Computed values

| formula | case | method | remark | result |
|---|---|---|---|---|
| Si0.5Ge0.5(100)-(2×1) with the dangling bond of every dimer atom saturated by one H | Ru atom (in O3Ru; bonded to 3 O, and to Ge of the surface) of reacted RuO4 (split into O3Ru (on Ge and Si) and O (on Si)), surface coverage 0.82 nm⁻² | r²SCAN+rVV10 | one random arrangement of the alloy; other products may be lower | min. Ru-O bond distance 1.67 Å; longest Ru-O bond distance 1.96 Å; distance from adsorbate Ru to the bonded surface Ge atom 2.55 Å; vertical position with respect to the top non-H surface atom prior to adsorption 0.9 Å |
| Ru(0001)-(1×1)-H with H in all fcc hollows | Ru atom (in HO4Ru; bonded to 4 O) of reacted RuO4 (turned into HO4Ru (with H from the slab, on Ru)), surface coverage 0.99 nm⁻² | r²SCAN+rVV10 | other products may be lower | min. Ru-O bond distance 1.68 Å; longest Ru-O bond distance 1.90 Å; vertical position with respect to the top non-H surface atom prior to adsorption 3.4 Å |